Computed values

Task: estimate the r²SCAN result for Si in place of Hf at the (101) twin boundary in m-HfO$_{2}$ (charge number 0, interfacial solute concentration of one atom per 0.82 nm^2) (remark: not checked against measurements).
Answer: segregation energy from a substitutional site in bulk HfO2 (negative if bound) (most stable site) -1.15 eV